{"formula": "hexagonal Nb₃AlC₂(101̄1) slab", "sg": "P6₃/mmc", "xc": "DFT (LDA)", "surface energy [J/m2]": 2.68}
{"formula": "hexagonal WOs₃(0001) slab", "sg": "P6₃/mmc", "xc": "DFT-r2SCAN", "surface energy [J/m2]": 2.90}
{"formula": "tetragonal Cu₇MgIn₈Te₁₆(114) slab", "sg": "I4̄", "xc": "DFT-r2SCAN", "surface energy [J/m2]": 0.31}
{"formula": "monoclinic GaAl₂Te₃(201̄) slab", "sg": "C2/m", "xc": "r²SCAN+rVV10", "surface energy [J/m2]": 0.12}
{"formula": "ordered inverse spinel Mg₂SnO₄(103) slab", "sg": "P4₁22", "xc": "DFT-r2SCAN", "remark": "may be polar", "surface energy [J/m2]": 1.73}
{"formula": "orthorhombic CaIrCu(011) slab", "sg": "Imma", "xc": "DFT-r2SCAN", "surface energy [J/m2]": 1.46}
{"formula": "orthorhombic Bi₂S₂ICl(012) slab", "sg": "Pmm2", "xc": "r²SCAN+D4", "surface energy [J/m2]": 0.19}
{"formula": "trigonal Bi₂Mg₄O₉(101̄3) slab", "sg": "P3̄c1", "xc": "DFT-r2SCAN", "surface energy [J/m2]": 1.40}